formula	symmetry	functional	result
La2Ag4Zn3	Fmmm	DFT (r2SCAN)	closest Zn–Zn contact distance 2.70 Å; closest Ag–Ag contact distance 2.82 Å; dNN(La–Ag) 3.17 Å
tetragonal Rb2CaCdAs2	P-4m2	r2SCAN+rVV10	dNN(Ca–As) 2.87 Å; dNN(Cd–As) 2.87 Å; dNN(Rb–As) 3.59 Å
Pd5AuSb	P4/mmm	DFT (r2SCAN)	dNN(Pd–Sb) 2.63 Å; dNN(Pd–Au) 2.83 Å; closest Pd–Pd contact distance 2.83 Å
tetragonal BaRh2GaAs	I4mm	DFT (r2SCAN)	dNN(Rh–As) 2.42 Å; dNN(Rh–Ga) 2.45 Å; dNN(Ba–As) 3.43 Å